Calculated properties

| Crystal | Symmetry | Functional | Result |
|---|---|---|---|
| orthorhombic La<sub>2</sub>PrNdO<sub>4</sub>Se<sub>3</sub> | Amm2, no. 38 | r2SCAN | 5d orbital population per La atom (occupied states) 1.3; VBM-referenced center of mass of the occupied La 5d partial DOS -3.11 eV; 4f orbital population per La atom (occupied states) 0.2; VBM-referenced center of mass of the occupied La 4f partial DOS -2.28 eV; 5d orbital population per Pr atom (occupied states) 1.3; VBM-referenced center of mass of the occupied Pr 5d partial DOS -3.15 eV |
| Ge3SbSe6 | P21/m | r²SCAN+rVV10 | 4p orbital population per Se atom (occupied states) 4.3; occupied Se 4p band centre relative to E<sub>F</sub> -3.05 eV |
| tetragonal YZrSb | I4/mmm, no. 139 | r²SCAN+rVV10 | 4d orbital population per Y atom (occupied states) 2.2; occupied Y 4d band centre relative to E<sub>F</sub> -1.93 eV; 4d orbital population per Zr atom (occupied states) 3.2; occupied Zr 4d band centre relative to E<sub>F</sub> -1.48 eV; 5s orbital population per Sb atom (occupied states) 1.4; occupied Sb 5s band centre relative to E<sub>F</sub> -10.00 eV |
| monoclinic Zr<sub>5</sub>Te<sub>8</sub> | C2/m, no. 12 | r²SCAN+rVV10 | 4d orbital population per Zr atom (occupied states) 3.0; occupied Zr 4d band centre relative to E<sub>F</sub> -2.91 eV; 5s orbital population per Te atom (occupied states) 1.8; occupied Te 5s band centre relative to E<sub>F</sub> -11.76 eV; 5p orbital population per Te atom (occupied states) 4.4; occupied Te 5p band centre relative to E<sub>F</sub> -3.40 eV |
| trigonal K<sub>3</sub>AgMn<sub>2</sub>Cl<sub>8</sub> | P-3m1, no. 164 | r²SCAN+U+rVV10 | 3p orbital population per K atom (occupied states) 6.0; VBM-referenced center of mass of the occupied K 3p partial DOS -13.02 eV; 4d orbital population per Ag atom (occupied states) 9.9; VBM-referenced center of mass of the occupied Ag 4d partial DOS -1.97 eV; 3d orbital population per Mn atom (occupied states) 5.2; VBM-referenced center of mass of the occupied Mn 3d partial DOS -3.08 eV |
| monoclinic La<sub>4</sub>Mg<sub>5</sub>Co<sub>2</sub> | P2/m, no. 10 | r2SCAN | 5d orbital population per La atom (occupied states) 2.7; occupied La 5d band centre relative to E<sub>F</sub> -1.64 eV; 4f orbital population per La atom (occupied states) 0.2; occupied La 4f band centre relative to E<sub>F</sub> -1.17 eV; 3d orbital population per Co atom (occupied states) 8.0; occupied Co 3d band centre relative to E<sub>F</sub> -1.38 eV |
| PbEr2Se4 | Pnma | r²SCAN+rVV10 | 6s orbital population per Pb atom (occupied states) 2.0; VBM-referenced center of mass of the occupied Pb 6s partial DOS -7.17 eV; 6p orbital population per Pb atom (occupied states) 1.4; 5d orbital population per Er atom (occupied states) 1.8; 4p orbital population per Se atom (occupied states) 4.7; VBM-referenced center of mass of the occupied Se 4p partial DOS -1.91 eV |
| tetragonal CoGa<sub>4</sub>Al | I4/mcm, no. 140 | r2SCAN | 3d orbital population per Co atom (occupied states) 8.0; occupied Co 3d band centre relative to E<sub>F</sub> -1.76 eV; 4s orbital population per Ga atom (occupied states) 1.1; occupied Ga 4s band centre relative to E<sub>F</sub> -6.25 eV; 4p orbital population per Ga atom (occupied states) 2.1; occupied Ga 4p band centre relative to E<sub>F</sub> -3.94 eV |
| Cu2MnIn | Fm-3m | r2SCAN | 5p orbital population per In atom (occupied states) 3.1; occupied In 5p band centre relative to E<sub>F</sub> -3.50 eV |
| cubic CoSi<sub>64</sub> | P-43m, no. 215 | r2SCAN | 3d orbital population per Co atom (occupied states) 8.1; occupied Co 3d band centre relative to E<sub>F</sub> -2.15 eV; 3p orbital population per Si atom (occupied states) 2.8; occupied Si 3p band centre relative to E<sub>F</sub> -4.34 eV |
| triclinic C<sub>16</sub>H<sub>12</sub>ClFO<sub>3</sub>S | P-1, no. 2 | r²SCAN+rVV10 | 3p orbital population per S atom (occupied states) 1.6; VBM-referenced center of mass of the occupied S 3p partial DOS -7.34 eV; 3p orbital population per Cl atom (occupied states) 5.1; VBM-referenced center of mass of the occupied Cl 3p partial DOS -3.06 eV; 2p orbital population per F atom (occupied states) 5.2; VBM-referenced center of mass of the occupied F 2p partial DOS -6.06 eV |
| tetragonal Sr<sub>2</sub>IrPt<sub>3</sub>Sn<sub>4</sub> | P-4m2, no. 115 | r2SCAN | 5d orbital population per Ir atom (occupied states) 8.3; occupied Ir 5d band centre relative to E<sub>F</sub> -2.51 eV; 5d orbital population per Pt atom (occupied states) 9.1; occupied Pt 5d band centre relative to E<sub>F</sub> -3.56 eV; 5s orbital population per Sn atom (occupied states) 1.5; occupied Sn 5s band centre relative to E<sub>F</sub> -7.88 eV |
| cubic InGa<sub>7</sub>Sb<sub>8</sub> | F-43m, no. 216 | r²SCAN+rVV10 | 5s orbital population per In atom (occupied states) 1.1; VBM-referenced center of mass of the occupied In 5s partial DOS -6.15 eV; 5p orbital population per In atom (occupied states) 1.9; 4s orbital population per Ga atom (occupied states) 1.2; VBM-referenced center of mass of the occupied Ga 4s partial DOS -7.02 eV; 4p orbital population per Ga atom (occupied states) 2.0 |
| trigonal cobaltic sulfide | P-31c, no. 163 | r2SCAN | 3d orbital population per Co atom (occupied states) 7.6; occupied Co 3d band centre relative to E<sub>F</sub> -2.14 eV; 3p orbital population per S atom (occupied states) 4.5; occupied S 3p band centre relative to E<sub>F</sub> -4.02 eV |
| hexagonal Sc<sub>4</sub>SbN<sub>3</sub> | P6<sub>3</sub>/mmc, no. 194 | r2SCAN | 2p orbital population per N atom (occupied states) 4.2; occupied N 2p band centre relative to E<sub>F</sub> -4.21 eV |
| tetragonal TaCu<sub>2</sub>Zn<sub>3</sub> | P4/mmm, no. 123 | r2SCAN | 5d orbital population per Ta atom (occupied states) 4.5; occupied Ta 5d band centre relative to E<sub>F</sub> -2.18 eV; 3d orbital population per Cu atom (occupied states) 9.8; occupied Cu 3d band centre relative to E<sub>F</sub> -3.37 eV; 3d orbital population per Zn atom (occupied states) 10; occupied Zn 3d band centre relative to E<sub>F</sub> -7.61 eV |
| tetragonal Pt<sub>4</sub>GaSi | P4/mmm, no. 123 | r2SCAN | 5d orbital population per Pt atom (occupied states) 9.0; occupied Pt 5d band centre relative to E<sub>F</sub> -3.97 eV; 4s orbital population per Ga atom (occupied states) 1.2; occupied Ga 4s band centre relative to E<sub>F</sub> -8.01 eV; 4p orbital population per Ga atom (occupied states) 2.3; occupied Ga 4p band centre relative to E<sub>F</sub> -4.74 eV |
| cubic BaAu<sub>3</sub>As<sub>3</sub> | Pm-3n, no. 223 | r²SCAN+rVV10 | 5p orbital population per Ba atom (occupied states) 6.0; occupied Ba 5p band centre relative to E<sub>F</sub> -14.28 eV; 5d orbital population per Au atom (occupied states) 9.5; occupied Au 5d band centre relative to E<sub>F</sub> -5.07 eV; 4s orbital population per As atom (occupied states) 1.8; occupied As 4s band centre relative to E<sub>F</sub> -11.14 eV |
| triclinic C<sub>14</sub>H<sub>12</sub>INTe | P-1, no. 2 | r²SCAN+rVV10 | 2p orbital population per C atom (occupied states) 2.8; VBM-referenced center of mass of the occupied C 2p partial DOS -5.00 eV; 1s orbital population per H atom (occupied states) 0.7; VBM-referenced center of mass of the occupied H 1s partial DOS -5.88 eV; 2p orbital population per N atom (occupied states) 3.3; VBM-referenced center of mass of the occupied N 2p partial DOS -5.40 eV |
| ZrVAl | Amm2 | r2SCAN | 4d orbital population per Zr atom (occupied states) 3.1; occupied Zr 4d band centre relative to E<sub>F</sub> -1.47 eV; 3d orbital population per V atom (occupied states) 3.9; occupied V 3d band centre relative to E<sub>F</sub> -1.31 eV; 3p orbital population per Al atom (occupied states) 2.5; occupied Al 3p band centre relative to E<sub>F</sub> -2.74 eV |
| orthorhombic Ba<sub>2</sub>AgF<sub>6</sub> | Cmce, no. 64 | r2SCAN | 4d orbital population per Ag atom (occupied states) 9.3; VBM-referenced center of mass of the occupied Ag 4d partial DOS -2.72 eV; 5p orbital population per Ba atom (occupied states) 5.9; VBM-referenced center of mass of the occupied Ba 5p partial DOS -10.31 eV; 2p orbital population per F atom (occupied states) 5.8; VBM-referenced center of mass of the occupied F 2p partial DOS -2.96 eV |
| orthorhombic Fr<sub>2</sub>CdTe<sub>2</sub> | Ibam, no. 72 | r²SCAN+rVV10 | 4d orbital population per Cd atom (occupied states) 10; VBM-referenced center of mass of the occupied Cd 4d partial DOS -7.97 eV; 5s orbital population per Te atom (occupied states) 1.9; VBM-referenced center of mass of the occupied Te 5s partial DOS -9.79 eV; 5p orbital population per Te atom (occupied states) 5.2; VBM-referenced center of mass of the occupied Te 5p partial DOS -0.96 eV |
| rhombohedral GaTaCl<sub>6</sub> | R-3, no. 148 | r²SCAN+rVV10 | 4s orbital population per Ga atom (occupied states) 1.9; VBM-referenced center of mass of the occupied Ga 4s partial DOS -2.49 eV; 4p orbital population per Ga atom (occupied states) 0.8; 5d orbital population per Ta atom (occupied states) 3.3; 3p orbital population per Cl atom (occupied states) 5.3; VBM-referenced center of mass of the occupied Cl 3p partial DOS -2.65 eV |
| Ta2Ru5Ge | Pbam | r2SCAN | 5d orbital population per Ta atom (occupied states) 3.7; occupied Ta 5d band centre relative to E<sub>F</sub> -3.19 eV; 4d orbital population per Ru atom (occupied states) 7.3; occupied Ru 4d band centre relative to E<sub>F</sub> -2.67 eV; 4s orbital population per Ge atom (occupied states) 1.3; occupied Ge 4s band centre relative to E<sub>F</sub> -9.84 eV |
| monoclinic Na<sub>2</sub>MgNiF<sub>6</sub> | P2<sub>1</sub>/c, no. 14 | r²SCAN+U | 3d orbital population per Ni atom (occupied states) 8.1; VBM-referenced center of mass of the occupied Ni 3d partial DOS -1.38 eV; 2p orbital population per F atom (occupied states) 5.8; VBM-referenced center of mass of the occupied F 2p partial DOS -2.61 eV |
| tetragonal HfTiPd<sub>2</sub> | P4/mmm, no. 123 | r2SCAN | 5d orbital population per Hf atom (occupied states) 3.0; occupied Hf 5d band centre relative to E<sub>F</sub> -2.57 eV; 3d orbital population per Ti atom (occupied states) 2.8; occupied Ti 3d band centre relative to E<sub>F</sub> -1.61 eV; 4d orbital population per Pd atom (occupied states) 9.2; occupied Pd 4d band centre relative to E<sub>F</sub> -3.88 eV |
| ScZn2Al | Amm2 | r2SCAN | 3d orbital population per Sc atom (occupied states) 2.3; occupied Sc 3d band centre relative to E<sub>F</sub> -1.75 eV; 3d orbital population per Zn atom (occupied states) 9.9; occupied Zn 3d band centre relative to E<sub>F</sub> -7.54 eV; 3p orbital population per Al atom (occupied states) 2.9; occupied Al 3p band centre relative to E<sub>F</sub> -3.31 eV |
| triclinic C<sub>12</sub>H<sub>17</sub>BO<sub>4</sub>S | P-1, no. 2 | r²SCAN+rVV10 | 2p orbital population per C atom (occupied states) 2.8; VBM-referenced center of mass of the occupied C 2p partial DOS -5.04 eV; 1s orbital population per H atom (occupied states) 0.7; VBM-referenced center of mass of the occupied H 1s partial DOS -5.09 eV; 2p orbital population per B atom (occupied states) 1.3; VBM-referenced center of mass of the occupied B 2p partial DOS -5.16 eV |
| trigonal K<sub>3</sub>Ag<sub>2</sub>PdF<sub>9</sub> | P-3m1, no. 164 | r2SCAN | 3p orbital population per K atom (occupied states) 6.0; VBM-referenced center of mass of the occupied K 3p partial DOS -12.83 eV; 4d orbital population per Ag atom (occupied states) 9.6; VBM-referenced center of mass of the occupied Ag 4d partial DOS -2.20 eV; 4d orbital population per Pd atom (occupied states) 7.9; VBM-referenced center of mass of the occupied Pd 4d partial DOS -3.80 eV |
| monoclinic Y<sub>6</sub>Ga<sub>2</sub>S<sub>3</sub> | C2/m, no. 12 | r2SCAN | 3p orbital population per S atom (occupied states) 4.6; occupied S 3p band centre relative to E<sub>F</sub> -4.90 eV |
| LaTaIr | P4/nmm | r2SCAN | 5d orbital population per La atom (occupied states) 2.3; occupied La 5d band centre relative to E<sub>F</sub> -1.75 eV; 4f orbital population per La atom (occupied states) 0.1; occupied La 4f band centre relative to E<sub>F</sub> -1.62 eV; 5d orbital population per Ta atom (occupied states) 3.9; occupied Ta 5d band centre relative to E<sub>F</sub> -2.82 eV |
| Ce2CoGa9Ge2 | P4/nmm | r2SCAN | 5d orbital population per Ce atom (occupied states) 2.4; occupied Ce 5d band centre relative to E<sub>F</sub> -2.93 eV; 4f orbital population per Ce atom (occupied states) 1.1; occupied Ce 4f band centre relative to E<sub>F</sub> -0.50 eV; 3d orbital population per Co atom (occupied states) 8.0; occupied Co 3d band centre relative to E<sub>F</sub> -1.60 eV |